Computed values

scalar-relativistic Hartree-Fock run on isolated Br⁰–W⁰ atom pair, lowest electronic state found, head-on collision, by centre-of-mass energy (remark: not checked against measurements) finished: closest-approach distance at 300 eV = 0.923 angstrom, closest-approach distance at 1000 eV = 0.680 angstrom, closest-approach distance at 3000 eV = 0.503 angstrom
scalar-relativistic r2SCAN run on isolated F⁰–Zn⁰ atom pair, lowest electronic state found, head-on collision, by centre-of-mass energy (remark: not checked against measurements) finished: closest-approach distance at 1000 eV = 0.403 angstrom, closest-approach distance at 3000 eV = 0.2607 angstrom
scalar-relativistic CCSD(T) run on isolated V⁰–Au⁰ atom pair, lowest electronic state found, head-on collision, by centre-of-mass energy (remark: not checked against measurements) finished: closest-approach distance at 3000 eV = 0.4613 angstrom
scalar-relativistic Hartree-Fock run on isolated Lu⁰–Pt⁰ atom pair, lowest electronic state found, head-on collision, by centre-of-mass energy (remark: not checked against measurements; lacks spin-orbit coupling, which matters here) finished: closest-approach distance at 1 eV = 1.894 angstrom, closest-approach distance at 3 eV = 1.825 angstrom, closest-approach distance at 10 eV = 1.665 angstrom, closest-approach distance at 30 eV = 1.458 angstrom, closest-approach distance at 100 eV = 1.210 angstrom
scalar-relativistic ωB97M-V run on isolated Ne⁰–Co⁰ atom pair, lowest electronic state found, head-on collision, by centre-of-mass energy (remark: not checked against measurements) finished: closest-approach distance at 1 eV = 1.935 angstrom, closest-approach distance at 3 eV = 1.593 angstrom, closest-approach distance at 10 eV = 1.304 angstrom, closest-approach distance at 30 eV = 1.075 angstrom, closest-approach distance at 100 eV = 0.820 angstrom, closest-approach distance at 300 eV = 0.594 angstrom
scalar-relativistic Hartree-Fock run on an isolated pair of neutral Te and Hg atoms, lowest electronic state found, head-on collision, by centre-of-mass energy (remark: not checked against measurements) finished: closest-approach distance at 1 eV = 2.399 angstrom, closest-approach distance at 3 eV = 2.145 angstrom, closest-approach distance at 10 eV = 1.847 angstrom, closest-approach distance at 30 eV = 1.580 angstrom, closest-approach distance at 100 eV = 1.292 angstrom, closest-approach distance at 300 eV = 1.042 angstrom
scalar-relativistic ωB97M-V run on an isolated pair of neutral Y and Tl atoms, lowest electronic state found, head-on collision, by centre-of-mass energy (remark: not checked against measurements) finished: closest-approach distance at 300 eV = 0.983 angstrom, closest-approach distance at 1000 eV = 0.733 angstrom, closest-approach distance at 3000 eV = 0.532 angstrom
scalar-relativistic MP2 run on isolated Nb⁰–Ba⁰ atom pair, lowest electronic state found, head-on collision, by centre-of-mass energy (remark: not checked against measurements) finished: closest-approach distance at 3000 eV = 0.511 angstrom
scalar-relativistic PBE0 run on isolated Se⁰–Hf⁰ atom pair, lowest electronic state found, head-on collision, by centre-of-mass energy (remark: not checked against measurements) finished: closest-approach distance at 1000 eV = 0.670 angstrom, closest-approach distance at 3000 eV = 0.4942 angstrom
scalar-relativistic r2SCAN run on isolated Si⁰–Mo⁰ atom pair, lowest electronic state found, head-on collision, by centre-of-mass energy (remark: not checked against measurements) finished: closest-approach distance at 1000 eV = 0.520 angstrom, closest-approach distance at 3000 eV = 0.3488 angstrom
scalar-relativistic r2SCAN run on an isolated pair of neutral Sc and Cr atoms, lowest electronic state found, head-on collision, by centre-of-mass energy (remark: not checked against measurements) finished: closest-approach distance at 1 eV = 1.622 angstrom, closest-approach distance at 3 eV = 1.508 angstrom, closest-approach distance at 10 eV = 1.337 angstrom, closest-approach distance at 30 eV = 1.139 angstrom, closest-approach distance at 100 eV = 0.901 angstrom, closest-approach distance at 300 eV = 0.692 angstrom
scalar-relativistic r2SCAN run on isolated Si⁰–Cl⁰ atom pair, lowest electronic state found, head-on collision, by centre-of-mass energy (remark: not checked against measurements) finished: closest-approach distance at 1000 eV = 0.422 angstrom, closest-approach distance at 3000 eV = 0.2563 angstrom